First-principles data

Q: What does DFT-r2SCAN give for NpAm6O12 [R-3, #148]?
A: The Np c-axis RMS displacement at 298 K is 0.058 Å, the root-mean-square displacement of neptunium perpendicular to the c axis at 298 K is 0.055 Å, the Am c-axis RMS displacement at 298 K is 0.065 Å, the root-mean-square displacement of americium perpendicular to the c axis at 298 K is 0.065 Å, the O c-axis RMS displacement at 298 K is 0.085 Å and the root-mean-square displacement of oxygen perpendicular to the c axis at 298 K is 0.086 Å.